Simulation summary

At the HSE06 level, a sheet of MgSnGe2O4 (remark: doubtful: it includes the strain energy of another functional's geometry) shows a mixing enthalpy ΔH_mix with respect to MgSn3O4 and MgGe3O4 in the same 2D structure of -1.932 meV atom⁻¹.